Computed values

Crystal  Symmetry  Case  Theory  Remark  Result
gas-phase dissociative ionization e⁻ + TaF5(PMe3) → TaF4(PMe3)⁺ + F + 2 e⁻  -  -  r2SCAN-D4//ωB97X-D3(BJ)  not checked against measurements  thermochemical onset at 0 K 12.20 eV
Cu4 Ti1  Pnma  r²SCAN geometry, b < a < c setting  r2SCAN + Boltzmann transport with a constant mean free path  not checked against measurements  transverse orbital magnetoresistance ratio averaged over three axes for field times mean free path of 100 T nm 2.0 %; transverse orbital magnetoresistance ratio averaged over three axes for field times mean free path of 1000 T nm 47 %; orbital Δρ$_{∥}$/ρ$_{0}$ averaged over three axes at Bℓ = 100 T·nm 1.2 %; orbital Δρ$_{∥}$/ρ$_{0}$ averaged over three axes at Bℓ = 1000 T·nm 20 %
the gas-phase reaction MoOCl2 → MoCl2 + O  -  -  CCSD(T)//PBE0-D3(BJ)  not checked against measurements  ΔH_298K of reaction 651.7 kJ mol⁻¹
pristine TiN (100) facet  -  O atom (bonded to C, and to Ti of the surface; O-C 1.17 Å, O-surface Ti 2.45 Å; one of 3 alike) of intact adsorbed W(CO)6, at a coverage of 0.86/nm²  r2SCAN ΔSCF on r2SCAN+rVV10 geometries  its lab check passed, but had no case like this  oxygen 1s electron binding energy below the Fermi level after calibration against a single experimental peak 533.34 eV
a-InGaZnO$_{4}$ (cooling rate 270 K/ps)  -  O atom (bonded to 1 In, 1 Ga and 1 Zn; to 1 In, 1 Ga and 2 Zn without the defect; 3.36 Å from the defect) at interstitial H (charge -1; as a hydroxyl; nearest metals Ga at 2.5 Å, Zn at 2.6 Å, Zn at 2.7 Å, In at 2.7 Å and Zn at 2.8 Å)  LAK on r2SCAN geometries  such values missed their lab check; a learned potential made the glass; it may ionize in a larger cell; metals trap two of the electrons, and in HSE06 such forms are almost never as stable as charge +1; includes a lasting rearrangement of the glass  C_Q (e²qQ/h) of ¹⁷O 3.81 MHz
gas-phase reaction AlH2(CH3) → AlH(CH3) + H  -  -  a collision-limit estimate on ωB97M(2)//PBE0-D3(BJ) with Lindemann falloff  not checked against measurements  log10(k$_{max}$ / s⁻¹) at 300 °C in 100 Pa N$_{2}$, with k$_{max}$ an upper bound on the rate constant -16.2
fifth transition state in the aqueous cleavage of the Si-N bond of Si(NH2)2F-NHSiH3 (a cluster model of silicon nitride) by H3PO4  -  2 further explicit waters, etchant at 1 mol/L, associative path; at this point: H transfer  ωB97M-V/SMD//B3LYP-D4  -  Wiberg index of the scissile Si–N bond to the leaving group 0.57; central Si atomic charge (IAO) 1.79 e; IAO charge on the leaving N -1.09 e
an isolated pair of neutral Na and Pb atoms  -  lowest electronic state found, relative to the separate atoms  scalar-relativistic ωB97M-V  not checked against measurements  pair potential V(r) at r = 0.6 Å 770.2 eV; pair potential V(r) at r = 0.7 Å 459.3 eV; pair potential V(r) at r = 0.8 Å 288.8 eV
As1 Nb1  I4$_{1}$md  free-standing (001) slab, 0.59 nm thick,, 4 atomic planes, different top and bottom terminations (top: Nb), ordered array of 8.3 H adatoms per nm² on the upper surface, at 300 K, current flow in the poorer-conducting in-plane ⟨100⟩ direction  RPBE on rescaled r2SCAN geometries  not checked against measurements; functionals differ widely on its moments  width-normalized ballistic conductance at ΔE$_{F}$ = -0.2 eV 3.25 G₀/nm; width-normalized ballistic conductance at ΔE$_{F}$ = -0.1 eV 3.05 G₀/nm; width-normalized ballistic conductance at ΔE$_{F}$ = +0.1 eV 2.15 G₀/nm; width-normalized ballistic conductance at ΔE$_{F}$ = +0.2 eV 2.32 G₀/nm
hexagonal La$_{2}$O$_{3}$  -  vacancy–vacancy defect pair (Va$_{\mathrm{O}}$–Va$_{\mathrm{O}}$), charge -2, spin 1, on the O site with 6 La at a mean 2.73 Å and the O site with 4 La at a mean 2.39 Å, about Cs symmetry, nucleus: La with 6 O at 2.35 to 2.77 Å, 3.74 Å from the atom with the most spin  DD-PBE0 on HSE06 geometries  -  spin-up minus spin-down electron count in the atom's Voronoi cell 0.112 electrons
thermal ALD of Rh on Rh(211) using CpRh(COD) and H$_{2}$O  -  doses: 10 Pa for 2 s then 100 Pa for 10 s, with 5 s purges, cod: 1,5-cyclooctadiene  a mean-field microkinetic model on r2SCAN+rVV10//rev-vdW-DF2 (worse than guessing on published processes)  this model missed its lab check; every site acts as a step edge in the model; the precursor already loosens a ligand as it lands; the model has no sink for the precursor's carbon, so any that stays limits growth; the slab's lower magnetic state isn't used  lower bound of the atomic layer deposition temperature window, scanned over 50–400 °C 250 °C
B2 Hf1  P6/mmm  substitutional Cu impurity at the Hf site  r2SCAN  not checked against measurements; may not be converged with the cell's size  solution energy of Cu relative to bulk Cu and bulk Hf 4.82 eV
gas-phase reaction Hf(CH3O)(MeCp)2(CH3) + SiH3OH → Hf(OSiH3)(MeCp)2(CH3) + CH3OH  -  second reactant: a molecular model of a lone silanol, in its smallest model; surface modeled: silica  r2SCAN-D4//ωB97X-D3(BJ)  not checked against measurements  ΔH‡ (298 K, singlet path, vs. separated reactants) -11.6 kJ mol⁻¹
I/Ir(111) with 3.9 I atoms nm⁻² adsorbed on the originally clean surface  -  removal of one surface atom as IrI3(g), 0.76 nm² supercell  RPBE//r2SCAN+rVV10  not checked against measurements; an upper bound  removal energy at the easiest site found, with any ligands taken from the surface 6.55 eV
Mo  Im$\bar{3}$m  uniaxial tension along [111] superimposed on a constant hydrostatic tensile stress of 2 GPa, other stress components relaxed, stress and strain relative to the hydrostatic state  r2SCAN  -  strain enthalpy at 1% tensile strain 1.2 meV per atom; strain enthalpy at 2.5% tensile strain 7.5 meV per atom; strain enthalpy at 5% tensile strain 28.6 meV per atom; strain enthalpy at 7.5% tensile strain 60.6 meV per atom; strain enthalpy at 10% tensile strain 101.0 meV per atom; strain enthalpy at 12.5% tensile strain 147.4 meV per atom
B2 NiAl  -  -  RPBE  not checked against measurements  areal ballistic conductance for transport normal to the (001) plane 0.961 ×10¹⁵ S/m²; areal ballistic conductance for transport normal to the (110) plane 0.997 ×10¹⁵ S/m²; areal ballistic conductance for transport normal to the (111) plane 1.04 ×10¹⁵ S/m²; ballistic conductance per area, mean over all planes 0.999 ×10¹⁵ S/m²
Hf(OtBu)4 adsorbed on hydroxylated monoclinic ZrO2(-111), with 4.5 bridging OH per nm²  -  undissociated, 0.56 molecules/nm²  r2SCAN+rVV10  a bond of the surface opens  shortest O-Zr bond length between adsorbate and surface 2.23 Å; shortest Hf-O bond length between adsorbate and surface 2.17 Å; O-H(surf)···O hydrogen bond length (shortest, H···O) 1.91 Å; largest-magnitude change in Hf-O bond length on adsorption (signed) 0.237 Å; largest-magnitude change in C-O bond length on adsorption (signed) 0.057 Å; largest Δd(C-C) on adsorption 0.020 Å
Si0.5Ge0.5(100), with OH on each dimer's Si and H on its Ge, on alternate sides of the row  -  etch step (*Ge)(*GeH)(*Si)Si(OH) + HCl(g) → (*Ge)(*GeH)SiCl(OH) + *SiH (HCl breaking the Si-Si back bond), at the Si that starts bonded to O at 1.66, Si at 2.36, Ge at 2.40 and Ge at 2.47 Å, whose 2.36 Å bond breaks, 1.22 nm² cell  transition-state theory on rev-vdW-DF2//r2SCAN+rVV10  r2SCAN+rVV10 missed its lab check on barriers; a lower path may exist; one random arrangement of the alloy  base-10 logarithm of the reaction rate in s⁻¹ per unoccupied site, starting from the gaseous reactant at 1 Torr and 25 °C -11.4; base-10 logarithm of the reaction rate in s⁻¹ per unoccupied site, starting from the gaseous reactant at 1 Torr and 250 °C -5.6; base-10 logarithm of the reaction rate in s⁻¹ per unoccupied site, starting from the gaseous reactant at 1 Torr and 600 °C -2.3; log10 of the rate constant in s⁻¹ for passage from the adsorbed state through the TS at 25 °C -8.6; log10 of the rate constant in s⁻¹ for passage from the adsorbed state through the TS at 250 °C 0.4; log10 of the rate constant in s⁻¹ for passage from the adsorbed state through the TS at 600 °C 5.3
isolated slab of 4 cation layers cleaved from bulk rutile GeO$_{2}$ (P42/mnm) along the (110) plane  -  2×1 cell of area 36 Å², 2 O on each side replaced one-for-one with NH  r2SCAN+rVV10  not checked against measurements; sensitive to the arrangement of H; the k-mesh can miss a band edge  energy from the valence band maximum to the vacuum level (average of both surfaces) 5.86 eV; χ (mean of both faces) 3.65 eV; computed bandgap energy (counting any surface states) 2.21 eV
Si(110)-H surface  -  reaction GeH2(g) + H* → GeH3* (insertion in a surface bond) at a surface Si atom, 1.25 nm² supercell  HSE06-D3(BJ)//r2SCAN+rVV10  not checked against measurements  surface reaction barrier from the adsorbed reactant, E$_{act}$ 0.21 eV; apparent activation energy (TS relative to the separated reactants) -0.75 eV; activation energy for the back reaction 1.49 eV
cleavage of adsorbed SiIN(C(CH$_{3}$)(NCH$_{3}$))(CH$_{3}$) into surface-bound N,N'-dimethylacetamidinate and SiI on the silicon-terminated (011) face of MnP-type RhSi (axes chosen so that b < a < c)  -  Me-amd: N,N'-dimethylacetamidinate  harmonic transition-state theory on rev-vdW-DF2  this method missed its lab check on barriers  decadic logarithm of the forward rate coefficient in s⁻¹ at 200 °C 6.6; decadic logarithm of the forward rate coefficient in s⁻¹ at 300 °C 7.7; decadic logarithm of the forward rate coefficient in s⁻¹ at 400 °C 8.5
gas-phase dissociative electron attachment e⁻ + InMe(NHMe) → In(NHMe) + CH3⁻  -  -  CCSD(T)//ωB97X-D3(BJ)  not checked against measurements  thermochemical onset at 0 K 0.72 eV
In–Tl pair (neutral atoms, isolated)  -  zero of energy at infinitely separated atoms, lowest electronic state obtained  scalar-relativistic r2SCAN  not checked against measurements; lacks spin-orbit coupling, which matters here  pair potential V(r) at r = 1.2 Å 144.4 eV; pair potential V(r) at r = 1.3 Å 93.88 eV; pair potential V(r) at r = 1.4 Å 60.82 eV; pair potential V(r) at r = 1.5 Å 39.44 eV; pair potential V(r) at r = 1.6 Å 25.51 eV; pair potential V(r) at r = 1.8 Å 10.32 eV
wurtzite ZnO  P6$_{3}$mc  vacant Zn site, charge -1, spin 1/2, about Cs symmetry, nucleus: Zn with 4 O at 1.89 to 2.02 Å, 5.18 Å from the atom with the most spin, mean of 2 alike  PBEsol on HSE06 geometries  the isotropic part lacks core polarization  isotropic hyperfine coupling constant of ⁶⁷Zn -3.04 MHz; axial component (A∥ − A$_{iso}$)/2 of the ⁶⁷Zn hyperfine tensor 0.93 MHz
gaseous AsH2(NHtBu)  -  name: (tert-butylamino)arsine  PBE0-D3(BJ)//ωB97X-D3(BJ)  not checked against measurements; the ion is at best metastable  AIE 7.73 eV
polar orthorhombic (Pca21) Hf$_{0.5}$Zr$_{0.5}$O$_{2}$  -  (001) growth plane, +2% biaxial strain, disorder represented by a single quasi-random Hf$_{16}$Zr$_{16}$O$_{64}$ supercell  LDA  not checked against measurements  a-axis length 5.302 Å; lattice parameter b 5.097 Å; c-axis lattice parameter 4.949 Å
2H-AlN  -  substitutional Bi impurity at the Al site, charge state +2, free-carrier scattering neglected, directionally averaged  PBEsol (partly with r2SCAN force constants) + T-matrix and Boltzmann transport  the same calculation in r2SCAN missed its lab check on dopants that give free carriers; the defect's scattering is probably a little low; from a small supercell, whose images affect the defect strongly  lattice thermal conductivity at 300 K for a defect concentration of 1 × 10¹⁷ cm⁻³ 309 W m⁻¹ K⁻¹; lattice thermal conductivity at 300 K for a defect concentration of 1 × 10¹⁸ cm⁻³ 286 W m⁻¹ K⁻¹; κ$_{L}$ at 300 K with 1 × 10¹⁹ defects/cm³ 219 W m⁻¹ K⁻¹; κ$_{L}$ at 300 K with 1 × 10²⁰ defects/cm³ 97.5 W m⁻¹ K⁻¹; k$_{L}$ (300 K, defect conc. 1e21 cm⁻³) 23.1 W m⁻¹ K⁻¹
gaseous BF3(OMe2)  -  name: (dimethyl ether)trifluoroboron  binary-encounter-Bethe (BEB) theory on Hartree-Fock orbitals with an ωB97M-V threshold  not checked against measurements  ⟨σ$_{ion}$ v⟩ for Maxwellian electrons at kT_e = 2 eV 3.6e-17 m³/s; ⟨σ$_{ion}$ v⟩ for Maxwellian electrons at kT_e = 3 eV 5.2e-16 m³/s; ⟨σ$_{ion}$ v⟩ for Maxwellian electrons at kT_e = 5 eV 5.6e-15 m³/s; ⟨σ$_{ion}$ v⟩ for Maxwellian electrons at kT_e = 10 eV 4.5e-14 m³/s
F⁻ formation from gaseous RuFCl₃ by electron-induced ion-pair dissociation, leaving RuCl₃⁺  -  -  PBE0-D3(BJ)//ωB97X-D3(BJ)  not checked against measurements; a ground state's spin is unsure  thermochemical onset at 0 K 9.39 eV
the Σ5 (310)[001] symmetric tilt grain boundary in fcc Ag  -  -  r2SCAN  -  shortest silver-silver distance 2.65 Å
gaseous tetraethoxozirconium (Zr(OEt)4)  -  C atom (bonded to 3 H and C; one of 4 alike), isolated molecule  RPBE ΔSCF on r2SCAN+rVV10 geometries  its lab check passed, but lacked some of these elements  binding energy E$_{b}$ of the carbon 1s level with respect to the vacuum level on a scale anchored to one measured peak 290.27 eV; C 1s binding energy shift relative to C bonded to 4 H in gas-phase CH$_{4}$ -0.57 eV
O vacancy at the 180° domain wall on (110) in polar orthorhombic (Pca2₁) Hf$_{0.5}$Zr$_{0.5}$O$_{2}$  -  with the tetragonal pattern reversed and the polar layers in register, cations ordered in planes that alternate along c, charge 0, defect at (0.25, 0.25, 0.25) of the non-polar parent's cell, 4-fold O site, one defect per 74 Å² of wall  r2SCAN+rVV10  not checked against measurements  defect–domain-wall binding energy (positive = attractive) 0.039 eV; abs(ΔE) between the two domains 0.030 eV